DFT results

| Compound | Space group | Method | Remark | Result |
|---|---|---|---|---|
| NaBaAgPbSe4 | I-4 | r²SCAN | - | mh* (harmonic average over directions) 1.313 m0 |
| GaAlSSe₂ | R3m | OFR2 | - | mh* (harmonic average over directions) 0.530 m0 |
| Bi₇SbO₁₂ | P1 | LDA | - | mh* (harmonic average over directions) 1.048 m0 |
| Cd₂Mg₂CsP₃ | R3̄m | r2SCAN+rVV10 | - | mh* (harmonic average over directions) 0.198 m0 |
| VHfBr₆ | P3̄1m | HSE06+D3(BJ) | doubtful | mh* (harmonic average over directions) 2.842 m0 |
| BaP₂O₆ (barium metaphosphate) | P3̄1m | r2SCAN+D4 | doubtful | mh* (harmonic average over directions) 7.868 m0 |
| ScSrCsI₆ | P312 | TASK | doubtful | mh* (harmonic average over directions) 5.397 m0 |
| CsRbGeCl4 | I4mm | HISS | - | mh* (harmonic average over directions) 0.245 m0; highest Γ-point phonon frequency of the simulation cell 219.9 cm⁻¹ |
| ZrInCsF₆ | C2 | r²SCAN | doubtful: it relaxed to a cell whose proportions differ from the given one's by over 8% | mh* (harmonic average over directions) 4.962 m0 |
| Zn₂PbSeTe₂ | Cm | AM05 | - | mh* (harmonic average over directions) 0.382 m0 |
| AlGaZnS₂O₂ | C2 | HISS | - | mh* (harmonic average over directions) 0.664 m0; shear modulus (VRH average) 39.22 GPa; VRH Young's modulus 100.6 GPa; highest Γ-point phonon frequency of the simulation cell 724.8 cm⁻¹; formation energy referenced to the I4̄ phases of ZnGaAlS₄ and ZnGaAlO₄ 80.58 meV per atom; Poisson's ratio νH in the Hill approximation 0.283 |
| Sr₃AsIBr₂ | P4/mmm | r²SCAN | - | mh* (harmonic average over directions) 0.432 m0 |
| CdZnAl2In2O8 | Cm | r2SCAN+rVV10 | doubtful | mh* (harmonic average over directions) 1.464 m0 |
| ordered Sc₀.₈In₀.₂N | Immm | r²SCAN | - | mh* (harmonic average over directions) 0.487 m0 |
| Cs2CaCdBr6 | Fm-3m | mBEEF | doubtful | mh* (harmonic average over directions) 1.531 m0 |
| Ga₂MgGeN₄ | I4̄2m | GLLB-SC | - | mh* (harmonic average over directions) 0.667 m0 |